With r2SCAN ΔSCF on r2SCAN+rVV10 geometries, we obtain for a C atom (bonded to 3 H and C; one of 4 alike) of intact adsorbed Hf(NEtMe)4 on Si(100)-(2×1), with one OH and one H on each dimer, and every OH on the same side of the row (coverage 0.42 per nm²) (remark: its lab check passed, but had no case like this; the surface is metastable, as it has a lower form; at best metastable, as a reacted form is lower) a binding energy Eb of the carbon 1s level with respect to the vacuum level of the surface without adsorbates (calibrated to one measured line) of 289.47 eV.

With PBEsol ΔSCF on r2SCAN+rVV10 geometries, we obtain for a C atom (in C2H6N; bonded to 3 H and N; C-N 1.42 Å) of the adsorbed product of the step Ti(NMe2)4 → Ti(NMe2)3* + NMe2* on bare AlN(10-10) (coverage 1.08 per nm²) (remark: its lab check passed, but had no case like this; the product may have lower forms) a binding energy Eb of the carbon 1s level with respect to the vacuum level of the surface without adsorbates (calibrated to one measured line) of 290.53 eV.

Calculations on an unsupported 6-cation-layer Hf0.5Zr0.5O2 (001) slab cleaved from the monoclinic P21/c phase (Hf/Zr planar ordering, 2×1 surface supercell, bare, 2 Y_Hf and 1 V_O per 53 Å² cell, dopants in the central layers) with r2SCAN on r2SCAN+rVV10 geometries (remark: not checked against measurements) yield an E_sol (from bixbyite Y2O3, releasing m-HfO2) of 0.592 eV per Y.

With HSE06 on r2SCAN+rVV10 geometries, we obtain for P21/c HfO2 with 12.5% Y on the cation sublattice, 3.12% compensating vacancies on the O sublattice and sequential dopant filling of adjacent (010) cation planes (indexed in the polar cell) (unstrained Hf28Y4O62 supercell) (remark: not checked against measurements) a theoretical band-gap energy (counting any defect levels) of 5.15 eV.

Calculations on Bi_3 supported on non-terminated Ge(100) with a p(2×2) buckled-dimer structure (lowest in energy among the flat-lying isomers) with r2SCAN+rVV10 (remark: may include a change of the surface itself) yield a shortest Bi-Bi distance in the cluster of 2.99 Å, a shortest adsorbate–Ge(surface) distance of 2.74 Å, a net Bader charge of the cluster of 0.23 e, a sum of the Hirshfeld spin moments of the cluster atoms of 0.0 μB and an adhesion energy relative to the free cluster frozen in its supported geometry (positive = bound) of 4.08 eV.

With PBEsol on HSE06 geometries, we obtain for the O_i–Si_Zr center in monoclinic ZrO2 [P21/c] (charge -1, spin 1/2, about C1 symmetry, nucleus: O with 3 Zr at 2.01 to 2.16 Å and 1 O at 2.29 Å, 2.29 Å from the atom with the most spin) (remark: this charge is never the stable one) an a_iso(¹⁷O) of -4.96 MHz, a ¹⁷O anisotropic HFCC A_aniso (A∥ = A_iso + 2A_aniso) of -7.73 MHz, a ¹⁷O CQ of 1.92 MHz and an atomic spin population (Voronoi partitioning) of 0.046 electrons.

With rev-vdW-DF2//r2SCAN+rVV10, we obtain for the etch step (*O)2SiF2 + HF(g) + NH3(g) → (*O)SiF3 + *OH + NH3(g) (HF breaking the Si-O back bond, with NH3 as the proton's relay; once the site has reacted with 1 HF) on OH-terminated a-SiO2, 4.1 OH/nm² (initial first coordination shell of one Si: F at 1.57, 1.57 Å and O at 1.61, 1.61 Å, in-plane cell area 1.45 nm²) (remark: not checked against measurements; a proton is already shared or passed in the adsorbed state; one patch of a glass that a learned potential made; one site of one small amorphous model; the surface is metastable, as it has a lower form) an E_coads of both molecules before reaction (negative if bound) of -1.61 eV.

With rev-vdW-DF2, we obtain for the reaction Si3H8* → SiH3SiH2SiH2* + H* on Si-terminated CoSi2(111) precovered with 0.7 iPr-dad per nm² (1.49 nm² cell, iPr-dad: 1,4-diisopropyl-1,4-diazabutadiene) (remark: this method missed its lab check on clean surfaces' barriers) an activation energy from the adsorbed reactant of 0.52 eV and an apparent activation energy relative to the gas-phase reactant of -0.16 eV.